1. Ni14GaSb in P4/mmm: r²SCAN with spin–orbit coupling magnetocrystalline anisotropy constant 0.050 MJ/m³, anisotropy energy E_ani 0.0046 meV per magnetic atom
2. Ga2AsSb(001) covered by YAu: r²SCAN with HSE06 band edges (remark: this method failed its lab check) electron Schottky barrier 0.01 eV, hole Schottky barrier 0.40 eV
3. Fe2InBr8 in Cm: r²SCAN+U+rVV10 shifted to the HSE06 gap E_onset (direct absorption, α = 10/μm) 2.78 eV
4. amorphous Ti0.7Zr0.3O2 on InSb: r²SCAN with hybrid band edges (remark: a learned potential made the glass; this method failed its lab check) conduction-band offset ΔE_c (Ti0.7Zr0.3O2 relative to InSb) 2.017 eV
5. BiSb3Te6 in R-3m, p-type transport: r²SCAN with spin–orbit coupling (remark: The undoped crystal's own electrons and holes change the coefficient by 10 μV/K or more up to 10¹⁸ per cm³ at 300 K, up to 10¹⁹ at 600 K and up to 10²⁰ at 900 K, and the second set's often at heavier doping and lower temperature too. Those values hang on the gap, and on giving electrons and holes the same relaxation time. r2SCAN usually makes a gap too narrow. HSE06 gives these bands a gap of 0.14 eV) Seebeck coefficient at 600 K and a carrier concentration of 1e+21 cm⁻³ 60 uV/K
6. TiVPt2 in P4/mmm: DFT (r2SCAN) density of states at the Fermi level 0.61 per eV per atom
7. Rb4Au6Se3S2 in P31m: r²SCAN+rVV10 EFG tensor eigenvalue V_zz for Au -48.9 ×10²¹ V/m², quadrupole asymmetry parameter for gold 0.10, Au quadrupolar coupling magnitude 647 MHz, highest Au NQR frequency 324 MHz
8. Bi4Se5S in C2/m, p-type transport: r²SCAN with spin–orbit coupling (remark: The undoped crystal's own electrons and holes change the coefficient by 10 μV/K or more up to 10²⁰ per cm³ at 300 K, up to 10²¹ at 600 K and up to 10²¹ at 900 K, and the second set's often at heavier doping and lower temperature too. Those values, of which some even have their sign reversed, hang on the overlap, and on giving electrons and holes the same relaxation time. r2SCAN can close a real gap. HSE06 gives these bands a gap of 0.07 eV) largest ratio of power factor to scattering time at room temperature 11 ×10¹⁰ W/(m K² s), largest ratio of power factor to scattering time at 600 K 25 ×10¹⁰ W/(m K² s), largest ratio of power factor to scattering time at 900 K 20 ×10¹⁰ W/(m K² s)
9. ZrRhIrGa in I-4m2: DFT (r2SCAN) EFG tensor eigenvalue V_zz for Ir 9.21 ×10²¹ V/m², quadrupole asymmetry parameter for iridium 0.00, Ir quadrupolar coupling magnitude 182 MHz, highest Ir NQR frequency 90.8 MHz
10. dicobalt boride in I4/mcm: DFT (r2SCAN) width of the energy range where the principal components of Re ε differ in sign 0.00 eV
11. Mg2ZrIr2 in Cmmm: DFT (r2SCAN) EFG tensor eigenvalue V_zz for Ir 3.17 ×10²¹ V/m², quadrupole asymmetry parameter for iridium 0.47, Ir quadrupolar coupling magnitude 62.6 MHz, highest Ir NQR frequency 32.4 MHz
12. Mn2HfSe4 in P4_122: DFT (r2SCAN) magnetic ordering temperature in the mean-field approximation 225 K, θ_CW -334 K
13. Pd2Ge(10-10) grown on RuSi(100): r²SCAN+rVV10 (remark: this method failed a lab check: work of separation) ideal work of separation 3.13 J/m²
14. Ba8PdPtAg2 in P2/m: DFT (r2SCAN) elastic constant C11 23.0 GPa, elastic constant C13 12.7 GPa
15. Sr3CuN2 in C2/c: DFT (r2SCAN) Cu–N nearest-neighbor distance 1.89 angstrom, Sr–N nearest-neighbor distance 2.55 angstrom
16. LiSbF6 in R-3, W on Sb's site: r²SCAN with HSE06 band edges (remark: further charges may be stable) charge-state transition level (0/1+) referenced to the VBM 5.42 eV, charge-state transition level (0/1+) under the CBM 2.34 eV
17. EuCuScSeS2 in Cmcm: r²SCAN+U Curie point 5.9 K, spin-wave stiffness coefficient 1.9 meV Å²
18. a-Zr33.33O66.67, Cl_{i}, ⟨…⟩ over sites: hybrid DFT (HSE06) (remark: this method missed its lab check; a learned potential made the glass; only 2 of 6 sites gave a value) vertical transition level (0 → +1) relative to the valence band maximum 0.00 eV
19. Ni4PtCu in Cmmm: r²SCAN with spin–orbit coupling orbital moment of Cu for c-axis magnetisation -0.001 Bohr magnetons, orbital moment of Cu for a-axis magnetisation -0.002 Bohr magnetons
20. P-4m2 Si3Ge(112) [diamond structure (110)] on I-42d CuGaS2(110): r²SCAN+rVV10 with dielectric-dependent hybrid r²SCAN band edges (remark: not checked against measurements) ΔE_c (Si3Ge relative to CuGaS2) -0.41 eV
21. HfTaFe in I4mm: r²SCAN with spin–orbit coupling magnetocrystalline anisotropy constant -2.48 MJ/m³, anisotropy energy E_ani -0.77 meV per magnetic atom
22. Pd2PtGa in P4/mbm: DFT (r2SCAN) EFG tensor eigenvalue V_zz for Pt -11.8 ×10²¹ V/m², quadrupole asymmetry parameter for platinum 0.00
23. MoRh4Ir in Cmmm: DFT (r2SCAN) Ir quadrupolar coupling magnitude 103 MHz, highest Ir NQR frequency 54.2 MHz
24. A15 trivanadium silicide in Pm-3n: DFT (r2SCAN) C* value in CIELAB color space 1